clean (110) facet of Mo, reaction MoOCl4 → MoOCl3* + Cl* at a full inhibitor layer of (dimethylamino)trimethylsilane (bound by SiMe3(NMe2) → SiC5H14N* + ½ H2; 2.0 per nm²), in-plane cell area 1.54 nm², pressure of the gas 10 Pa
functional: transition-state theory on r²SCAN+rVV10
remark: not checked against measurements; an upper limit; the inhibitors move aside, over an unknown barrier; with estimated vibrations
log10 of the reaction probability at 400 °C: 0.0

gas-phase abstraction Ir(EtCp)(cod) + OH → Ir(cyclo[C(CHCH3)CHCHCHCH])(cod) + H2O, cod: 1,5-cyclooctadiene
functional: transition-state theory with Eckart tunneling on ωB97M-V//ωB97X-D3(BJ)
remark: not checked against measurements; overstated, as the saddle lies below the reactants
log10 per-collision reaction probability (HPL, 100 °C): -2.3
log10 per-collision reaction probability (HPL, 200 °C): -2.7
log10 per-collision reaction probability (HPL, 300 °C): -2.9
log10 per-collision reaction probability (HPL, 400 °C): -3.1

clean (0001) facet of Ru, reaction [C4H10O3P]H* + MoCl5 → [C4H10O3P]MoCl4* + HCl at a full inhibitor layer of butylphosphonic acid (bound by BuPO3H2 → PC4H10O3* + ½ H2; 5.7 per nm²), in-plane cell area 1.57 nm², pressure of the gas 10 Pa
functional: transition-state theory on optB88-vdW//r²SCAN+rVV10
remark: not checked against measurements; each molecule is taken to wait as the bound ion; from a constrained structure, not a true saddle; the reference layer relaxed to a lower form; with estimated vibrations
log10 of the reaction probability at 400 °C: -25.6

gas-phase formation of Pt(CH3)Cl(CO)2 and SiH2ClCH3 from Pt(CH3)2(CO)2 and SiH2Cl2 via ligand exchange
functional: transition-state theory with Eckart tunneling on ωB97M-V//ωB97X-D3(BJ)
remark: not checked against measurements; part of the path wasn't followed, so the barrier may be higher
log10 per-collision reaction probability (HPL, 100 °C): -29.7
log10 per-collision reaction probability (HPL, 200 °C): -24.8
log10 per-collision reaction probability (HPL, 300 °C): -21.6
log10 per-collision reaction probability (HPL, 400 °C): -19.3